Simulation summary

| crystal | system | functional | remark | result |
|---|---|---|---|---|
| amorphous Al2O3 with 7.2 OH per 100 Å² of surface | reaction [C4H10N]* + MoO2Cl2 → Cl* + [C4H10N]MoO2Cl* at a full inhibitor layer of butylamine (bound by BuNH2 + OH* → C4H10N* + H2O; 3.6 per nm²), less one molecule per cell,, 1.11 nm² cell | r2SCAN+rVV10 | an unconfirmed saddle; one patch of a glass that a learned potential made; other bonds change too; the slab has a lower form | d(Mo–N) of the reacting pair at the TS 3.16 Å; d(Cl–Al) of the reacting pair at the TS 3.17 Å; d(Mo–Cl) of the reacting pair at the TS 2.38 Å |
| clean (110) facet of W | reaction Mo(NtBu)2(NMe2)2 → Mo(NtBu)2(NMe2)* + NMe2* (Mo(NtBu)2(NMe2)2 = bis(tert-butylimido)bis(dimethylamido)molybdenum) at a full inhibitor layer of trimethoxy(propyl)silane (bound by Si(nPr)(OMe)3 → SiC5H13O2* + CH2O* + ½ H2; 2.0 per nm²), less one molecule per cell,, 1.48 nm² cell | r2SCAN+rVV10 | an unconfirmed saddle; the reference layer relaxed to a lower form | d(Mo–N) of the reacting pair at the TS 2.47 Å; d(Mo–W) of the reacting pair at the TS 3.03 Å; d(N–W) of the reacting pair at the TS 2.25 Å |
| amorphous SiO2 with 4.1 OH per 100 Å² of surface | reaction [C6H4N3]* + MoO2Cl2 → Cl* + [C6H4N3]MoO2Cl at a full inhibitor layer of benzotriazole (bound by benzotriazole + OH* → C6H4N3* + H2O; 2.1 per nm²), 1.45 nm² cell | r2SCAN+rVV10 | an unconfirmed saddle; one patch of a glass that a learned potential made; the slab has a lower form | d(Mo–N) of the reacting pair at the TS 3.11 Å; d(Cl–Si) of the reacting pair at the TS 2.13 Å; d(Mo–Cl) of the reacting pair at the TS 2.74 Å; d(N–Si) of the reacting pair at the TS 2.60 Å |
| amorphous Si3N4 with 4.3×10¹⁴ cm⁻² NH2 and 4.3×10¹⁴ cm⁻² NH | reaction N-H* + MoO2Br2 → N-MoO2Br* + HBr at a full inhibitor layer of acetic acid (bound by AcOH + NH2* → C2H3O2* + NH3; 4.3 per nm²), less one molecule per cell,, 1.16 nm² cell | r2SCAN+rVV10 | one patch of a glass that a learned potential made; the slab has a lower form | d(Mo–N) of the reacting pair at the TS 2.00 Å; d(N–H) of the reacting pair at the TS 1.59 Å; d(Mo–Br) of the reacting pair at the TS 3.39 Å; d(H–Br) of the reacting pair at the TS 1.55 Å |
| clean (110) facet of Mo | reaction [C5H14NSi]* + Mo(NMe2)4 → NMe2* + [C5H14NSi]Mo(NMe2)3* (Mo(NMe2)4 = tetrakis(dimethylamido)molybdenum) at a full inhibitor layer of (dimethylamino)trimethylsilane (bound by SiMe3(NMe2) → SiC5H14N* + ½ H2; 2.0 per nm²), 1.54 nm² cell | r2SCAN+rVV10 | an unconfirmed saddle | minimum reacting Mo-N separation at the transition state among 3 2.35 Å; TS Mo–N distance (reacting, longest of 3) 2.82 Å |
| amorphous HfO2 with 6.7 OH per 100 Å² of surface | reaction [C6H6N]* + MoO2Cl2 → Cl* + [C6H6N]MoO2Cl at a full inhibitor layer of aniline (bound by aniline + OH* → C6H6N* + H2O; 4.2 per nm²), 1.19 nm² cell | r2SCAN+rVV10 | an unconfirmed saddle; one patch of a glass that a learned potential made | d(Mo–N) of the reacting pair at the TS 2.18 Å; d(Cl–Hf) of the reacting pair at the TS 3.34 Å; d(Mo–Cl) of the reacting pair at the TS 2.39 Å; d(N–Hf) of the reacting pair at the TS 2.46 Å |
| TiN(100) (clean surface) | reaction Mo(NtBu)2(NMe2)2 → Mo(NtBu)2(NMe2)* + NMe2* (Mo(NtBu)2(NMe2)2 = bis(tert-butylimido)bis(dimethylamido)molybdenum) at a full inhibitor layer of bis(dimethylamino)dimethylsilane (bound by SiMe2(NMe2)2 → SiC4H12N* + C2H6N*; 1.1 per nm²), 1.78 nm² cell | r2SCAN+rVV10 | - | d(Mo–N) of the reacting pair at the TS 2.90 Å; d(N–Ti) of the reacting pair at the TS 2.22 Å |